Calculated properties

crystal  symmetry  system  method  remark  hole mass (harmonic mean over directions) [m_e]
In2Ga3Al3N8  Pm  +2.25% shear strain between [001] and [010]  PBE  doubtful: the differences between the cells may be largely numerical noise or rounding  0.578
Zn₄TeSSe₂  P3m1, trigonal  -  LDA  -  0.260